DFT results

formula & space group & system & functional & phonon-limited resistivity at 77 K by Ziman's formula in r2SCAN, with any correction for spin-orbit coupling [μΩ cm] \\
\hline
ScHfAs2 & P4/mmm & spin-orbit: if heavy & the Boltzmann equation for a metal (r²SCAN, scaled by Ziman's formula, with PBEsol's spin-orbit correction) & 3.74 \\